Simulation summary

## CH₂CHCH₂* → CH₂CHCH* + H* on Al/Cu-terminated θ-CuAl₂(101)
RPBE//rev-vdW-DF2 results
remark: the surface itself rearranges
intrinsic activation energy of the surface step, from the adsorbed reactant: 1.34 eV

## reaction Ti(N(CH3)2)4* → Ti(CH3NCH2)(N(CH3)2)3* + H* on Si/Ti-terminated Ti5Si3(0001)
RPBE//rev-vdW-DF2 results
remark: the program warned about an electronic state
intrinsic activation energy of the surface step, from the adsorbed reactant: 0.99 eV
energy of the activated complex relative to the reactant in the gas phase: 0.47 eV

## the reaction Rh(EtCp)(chd)* → Rh(cyclo[CH2CHCHCHCHCH])(EtCp)* + H* on Rh(100), chd: 1,3-cyclohexadiene
optB88-vdW//rev-vdW-DF2 results
remark: the same calculation in rev-vdW-DF2 missed its lab check; a lower path, on which other bonds change too, may exist
intrinsic activation energy of the surface step, from the adsorbed reactant: 1.08 eV
energy of the activated complex relative to the reactant in the gas phase: -0.78 eV

## reaction Ni(acac)2* → Ni(acac)* + acac* on Ni/Si-terminated NiSi(111) precovered with 3.9 CH3 per nm², 1.54 nm² cell, acac: acetylacetonate
rev-vdW-DF2 results
remark: this method missed its lab check on clean surfaces' barriers; the path may rise further; a lower path may have been missed; only an estimate, as no saddle converged; DFT didn't follow the whole path
intrinsic activation energy of the surface step, from the adsorbed reactant: 0.37 eV

## the reaction CH3CH2I* → CH2CH2I* + H* on Ir(111) precovered with 7.8 Cl per nm², 1.03 nm² cell
rev-vdW-DF2 results
remark: this method missed its lab check on clean surfaces' barriers; the barrier may be too high, as the path starts above the reactants' lowest state; the layer rearranges into a higher form than its reference, and a lower one may exist; the search may have missed a lower arrangement of the layer
intrinsic activation energy of the surface step, from the adsorbed reactant: 1.27 eV
ETS − E(separately adsorbed products): 0.26 eV
energy of the activated complex relative to the reactant in the gas phase: 0.80 eV
TS energy shift, covered minus clean surface, gas-referenced: 1.76 eV

## H₂* dissociation to 2 H* on tetragonal-phase MoSi₂(112) (Si-terminated, 8.1 Cl/nm² precoverage), surface cell area 1.24 nm²
RPBE//rev-vdW-DF2 results
remark: the surface itself rearranges; the layer rearranges into a lower form than its reference; the layer has a lower arrangement that the search missed; counts from the reactant's rearranged layer; may include a further rebuilding of the surface; DFT didn't follow the whole path
intrinsic activation energy of the surface step, from the adsorbed reactant: 1.16 eV

## surface reaction MoOCl₃_ads → MoCl₃_ads + O_ads on Mo(110) with 10.7 × 10¹⁴ cm⁻² of preadsorbed O, surface cell area 1.12 nm²
rev-vdW-DF2 results
remark: this method missed its lab check on clean surfaces' barriers; the layer rearranges into a higher form than its reference, and a lower one may exist; an adsorbed state may be short-lived; it may split as it lands; a ligand has nearly left the adsorbed molecule; the layer has a lower arrangement that the search missed; the barrier may be far too high, as the path may not begin at the reactant's lowest pose; only an estimate, as no saddle converged
intrinsic activation energy of the surface step, from the adsorbed reactant: 1.74 eV

## the reaction Al(CH3)3* → Al(CH3)2* + CH3* on Al/Sc-terminated Al3Sc(111) precovered with 4.3 N(CH3)2 per nm², 1.16 nm² cell
r2SCAN+rVV10//rev-vdW-DF2 results
remark: the same calculation in rev-vdW-DF2 missed its lab check on clean surfaces' barriers; the surface itself rearranges; the saddle has no imaginary mode on a rigid slab; the layer rearranges into a higher form than its reference, and a lower one may exist; the barrier may be too low, as DFT didn't follow the whole path
intrinsic activation energy of the surface step, from the adsorbed reactant: 1.20 eV

## the reaction SiCl2I* → SiClI* + Cl* on Co/Si-terminated CoSi2(110)
optB88-vdW//rev-vdW-DF2 results
remark: the same calculation in rev-vdW-DF2 missed its lab check
intrinsic activation energy of the surface step, from the adsorbed reactant: 0.39 eV

## AlI₃(ad) → AlI₂(ad) + I(ad) on Al/Co-terminated CoAl(110) precovered with PF₃ at 3.3 × 10¹⁴ cm⁻², surface cell area 0.91 nm²
optB88-vdW//rev-vdW-DF2 results
remark: the same calculation in rev-vdW-DF2 missed its lab check on clean surfaces' barriers; an adsorbed state may be short-lived; the layer rearranges into a higher form than its reference, and a lower one may exist
intrinsic activation energy of the surface step, from the adsorbed reactant: 0.35 eV

## *CH₃N → *CH₃ + *N on the Al/Ru-terminated RuAl(110) facet
optB88-vdW//rev-vdW-DF2 results
remark: the same calculation in rev-vdW-DF2 missed its lab check
intrinsic activation energy of the surface step, from the adsorbed reactant: 1.53 eV

## reaction Ni(CH2CHCH2)(Cp)* → Ni(Cp)* + CH2CHCH2* on Ni-terminated δ-Ni2Si(100) (axes b < a < c) precovered with 2.9 N(CH3)2 per nm², surface cell area 1.05 nm²
optB88-vdW//rev-vdW-DF2 results
remark: the same calculation in rev-vdW-DF2 missed its lab check on clean surfaces' barriers; the layer rearranges into a higher form than its reference, and a lower one may exist; an adsorbate's ring lies on the surface, and has nearly left its metal; the surface itself rearranges
intrinsic activation energy of the surface step, from the adsorbed reactant: 0.57 eV